Computed values

methylated amorphous SiO2 with 2.8 Si-CH3/nm² and 1.4 OH/nm² (model of SiOCH), tetrakis(dimethylamido)molybdenum adsorbed, 1.45 nm² slab cell, gas phase at 10 Pa by transition-state theory on HSE06-D3(BJ)//r²SCAN+rVV10 (remark: not checked against measurements; one patch of a glass that a learned potential made; the slab may have a lower form) → log10(θ) at adsorption-desorption equilibrium for the intact molecule, 250 °C, reactions ignored -5.3
amorphous Si3N4 with 4.3 NH2 and 4.3 NH per nm², H2 adsorbed on a full inhibitor layer of trichloro(propyl)silane (bound by Si(nPr)Cl3 + H* → SiC3H7Cl2* + HCl; 2.6 per nm²), 1.16 nm² cell, gas at 10 Pa by transition-state theory on ωB97M-V//r²SCAN+rVV10 (remark: r2SCAN+rVV10 missed its lab check on layers' densities and losses; one patch of a glass that a learned potential made; the slab has a lower form) → log10(θ) at adsorption-desorption equilibrium for the intact molecule, 250 °C, reactions ignored -7.6
OH-terminated amorphous HfO2 (6.7 OH nm⁻²), tetrakis(dimethylamido)hafnium adsorbed on a full inhibitor layer of butylphosphonic acid (bound by BuPO3H2 + OH* → PC4H10O3* + H2O; 3.3 per nm²), 1.19 nm² slab cell, gas phase at 10 Pa by transition-state theory on rev-vdW-DF2//r²SCAN+rVV10 (remark: not checked against measurements; one patch of a glass that a learned potential made; with estimated vibrations) → log10(θ) at adsorption-desorption equilibrium for the intact molecule, 250 °C, reactions ignored -9.4
Ru (0001), bare, tricarbonyl(trimethylenemethane)ruthenium adsorbed on a full inhibitor layer of benzaldehyde (bound by benzaldehyde → C7H5O* + ½ H2; 2.5 per nm²), less one molecule per cell,, 1.57 nm² slab cell, gas phase at 10 Pa by transition-state theory on r²SCAN+rVV10 (remark: not checked against measurements; it binds more strongly between the inhibitors; with estimated vibrations) → log10(θ) at adsorption-desorption equilibrium for the intact molecule, 250 °C, reactions ignored -6.7
OH-terminated amorphous Al2O3 (7.2 OH nm⁻²), Mo(CO)6 adsorbed on a full inhibitor layer of 2,2,6,6-tetramethyl-3,5-heptanedione (enol) (bound by Hthd + OH* → C11H19O2* + H2O; 1.8 per nm²), 1.11 nm² slab cell, gas phase at 10 Pa by transition-state theory on HSE06-D3(BJ)//r²SCAN+rVV10 (remark: not checked against measurements; one patch of a glass that a learned potential made; the slab has a lower form; with estimated vibrations) → log10(θ) at adsorption-desorption equilibrium for the intact molecule, 250 °C, reactions ignored -9.2
W (110), bare, tricarbonyl(cycloheptatriene)molybdenum adsorbed on a full inhibitor layer of (dimethylamino)trimethylsilane (bound by SiMe3(NMe2) → SiC5H14N* + ½ H2; 2.0 per nm²), 1.48 nm² slab cell, gas phase at 10 Pa by transition-state theory on rev-vdW-DF2//r²SCAN+rVV10 (remark: not checked against measurements; with estimated vibrations) → log10(θ) at adsorption-desorption equilibrium for the intact molecule, 250 °C, reactions ignored -9.7
bare C54-TiSi2(001), MoCl5 adsorbed on a full inhibitor layer of butanethiol (bound by BuSH → C4H9S* + H*; 5.1 per nm²), less one molecule per cell,, 1.57 nm² cell, gas at 10 Pa by transition-state theory on r²SCAN+rVV10 (remark: not checked against measurements; the slab has a lower form; with estimated vibrations) → log10(θ) at adsorption-desorption equilibrium for the intact molecule, 400 °C, reactions ignored 0.0